Computed values

With PBE, we obtain for TaTiO<sub>4</sub> (space group No. 31) ((100) plane strained biaxially by -1%) an a-axis length of 3.039 Å, a unit-cell parameter b of 9.482 Å, a unit cell dimension c of 4.723 Å, a density of 7.146 g cm⁻³, an average distance from each atom to its closest neighbor of 1.972 Å and a distance from oxygen to the closest atom in its first coordination shell of 1.928 Å.